Crystal & Space group & Case & Functional & Remark & Result & experiment \\
\hline
ScLiH₂F₂ & R3m & - & SevenNet-l3i5+D3(BJ) (machine-learned potential) & - & formation energy -1.8 eV per atom & - \\
MnP-type platinum silicide & - & -2.25% biaxial strain in the (010) plane, other dimensions held & MACE-MPA-0 (machine-learned potential) & - & strain energy per atom 22.86 meV per atom; average of the two in-plane principal stresses (tension taken as positive) -11.56 GPa & - \\
Sn₃V₂S₂Se₈ & P3m1 & - & PBE+D3(BJ) & - & mass density 5.688 g cm⁻³; nearest-neighbor distance averaged over all atoms 2.599 Å; unit-cell parameter a 3.659 Å; cell length c 29.05 Å; mean Sn-site bond distance (CN = 6) 2.664 Å & - \\
ZnTe & F-43m & -1.5% uniaxial strain along [110] & PBE & doubtful & static k value 12 & unstrained ZnTe (sphalerite, F-43m): static permittivity 9.67 \\
BaSrHf₂Au₄Bi₄ & R3m & on the lattice of BaSrHf2Pt4Bi4 & PBE & doubtful & density of states within about 0.4 eV of the Fermi energy 0.472 states/eV per atom & - \\
VW3Ge2Si6 & Cm & - & PBE & - & density of states within about 0.4 eV of the Fermi energy 0.262 states/eV per atom & - \\
AgAuCu₂In₈ & P422 & - & r2SCAN & - & density of states within about 0.4 eV of the Fermi energy 0.326 states/eV per atom & - \\
In₂Ga₂AlSb₅ & Imm2 & - & r2SCAN & doubtful: it includes the strain energy of another functional's geometry & formation energy -0.2 eV per atom & - \\